According to r2SCAN on HSE06 geometries, Na(Zn)-Ag(Zn) in ZnO (charge 0, spin 1, about Cs symmetry, nucleus: Ag with 4 O at 2.06 to 2.13 Å, part of the defect and with the most spin) (remark: transition-metal guests' couplings missed their lab check; the orbital term is left out, and may be large) has an isotropic ¹⁰⁷Ag hyperfine coupling a of 60.6 MHz and an axial ¹⁰⁷Ag hyperfine coupling b (A∥ = a + 2b) of 5.73 MHz.